Calculated properties

crystal  space group  theory  ΔE_coh (AFQMC − DFT) [eV atom⁻¹]
SrAlSnH  P3m1  AFQMC on cohesion (against r2SCAN)  0.01
KNa2PS4  I-42m  AFQMC on cohesion (against r2SCAN+rVV10)  -0.03
Li2BeSiO4  I-4  AFQMC on cohesion (against r2SCAN)  0.01
BaBeO2  I4/mcm  AFQMC on cohesion (against r2SCAN+rVV10)  -0.22
delafossite AgAlO2  R-3m  AFQMC on cohesion (against r2SCAN)  -0.05
alpha-LiAlO2  R-3m  AFQMC on cohesion (against r2SCAN)  0.02
trigonal KLiSO4  -  AFQMC on cohesion (against r2SCAN)  -0.03
CaGaO2Cl  C2/m  AFQMC on cohesion (against r2SCAN)  -0.05
Rb2CaBr4  I4/mmm  AFQMC on cohesion (against r2SCAN+rVV10)  -0.08
InI  Pm-3m  AFQMC on cohesion (against r2SCAN+rVV10)  0.04
RbClF2  I4/mcm  AFQMC on cohesion (against r2SCAN+rVV10)  -0.12
RbTlO2  R-3m  AFQMC on cohesion (against r2SCAN+rVV10)  -0.09